When WRhNi2 in P4/mmm is calculated with HISS, the computed band gap is 0.00 eV.

When NbWS3Se in P3m1 is calculated with rVV10, the E_form is -0.92 eV/atom.

We ran PBEsol on the (001) face of LaIrIn4 in #51 (22.3 Å thick film) and found that its computed band gap is 0.00 eV.

When a neutral molybdenum vacancy defect in TaNb2W4Mo in #47 (supercell size: 32 atoms) is calculated with r²SCAN, the average outward displacement of the defect's nearest neighbors is -0.046 angstrom and the largest displacement magnitude among host-lattice atoms is 0.070 angstrom.

We ran PET-OMAD-S (machine-learned potential) on Be8HfZr3 in #69 and found that its mean atomic volume is 13.2 Å3/atom.

We ran r²SCAN on C substituting for Ni in Ba3NiO4 in R-3c (1 in 4) and found that its net spin magnetisation per cell is 4 μB and its highest spin moment of any atom is 1.132 μB.

When a chromium dopant on a vanadium site (8-fold site) in MgV4O10 in #38 (dopant: Cr, 12.5%) is calculated with HISS, the net spin magnetisation per cell is 5 μB and the highest spin moment of any atom is 1.000 μB.

When a neutral gold-on-magnesium antisite in BaMgAu in #187 (supercell size: 24 atoms) is calculated with HSE06, the DOS near EF (about ±0.4 eV) is 0.617 states/eV per atom.

We ran r²SCAN on the (311) face of Pd (3.5 Å thick film) and found that its computed band gap is 0.00 eV. In experiments on bulk Pd (Fm-3m), the band gap is 0 eV (a metal, no gap).

We ran OFR2 on a neutral copper-on-palladium antisite (next to 4 Cu and 8 Pd) in NbPd6Cu in #123 (supercell size: 32 atoms, reference: pure elements) (remark: doubtful: it includes the strain energy of another functional's geometry) and found that its formation energy is 0.12 eV.

When the (010) face of Pb2SnS3 in #59 (18.6 Å thick film) is calculated with BLYP, the VBM depth below vacuum is 4.07 eV.

When Br substituting for O in rutile TiO2 in P42/mnm (12.5% Br) is calculated with PBEsol+SOC (remark: doubtful: the moment doesn't fit the electron count, so bands are partly filled on this k-mesh), the net spin magnetisation per cell is 0.568 μB, the highest spin moment of any atom is 0.213 μB and the magnitude of the largest atomic orbital magnetic moment is 0.006 μB.